Simulation summary

Q: What does DFT (r2SCAN) give for LiMgOF in P4/nmm?
A: The calculated Eg is 6.22 eV.

Q: What does r2SCAN+rVV10 give for orthorhombic CsAlTa4Te4 in Immm?
A: The atomic volume is 29.0 Å³ per atom.

Q: What does HSEsol give for triclinic Ag8Zn15Al8Sn2Te31 in P1?
A: The atomic volume is 29.3 Å³ per atom.

Task: estimate the r2SCAN+rVV10 result for tetragonal TlInTeO6(100) surface in P-421m.
Answer: surface energy 1.26 J/m²

Q: What does DFT (r2SCAN) give for CsCa3Nb8O16 in P2/c?
A: The atomic volume is 13.5 Å³ per atom.

Q: What does DFT (r2SCAN) give for rhombohedral SrCa3Zr16C12N8(0001) surface in R-3m (remark: on (0001), with the saddle 0.77 eV below the gas)?
A: The r2SCAN activation energy for NH3 dissociation from the gas phase is 0.00 eV.

Task: estimate the DFT (r2SCAN) result for rhombohedral K7LiPb8O12(3-1-21) surface in R3 (remark: may be polar).
Answer: surface energy 0.49 J/m²

Q: What does r2SCAN, with the LDA for the positron give for hexagonal LaTaNi2Si2 in P-6m2?
A: The positron lifetime in the defect-free lattice is 163 ps.